DFT results

[PBEsol] BaRhAg2In4 [R-3m], (11-20) surface, 6.9 Å film: density of states within about 0.2 eV of the Fermi level = 0.551 states/eV per atom